Computed values

With r²SCAN, we obtain for Nb at the (21-31) twin boundary in hcp Ru (substituting for Ru 1.6 Å from the boundary plane, one solute atom per 0.93 nm²) (remark: this method missed its lab check) an energy change on moving the solute from a substitutional site in bulk Ru to the segregation site of -0.59 eV.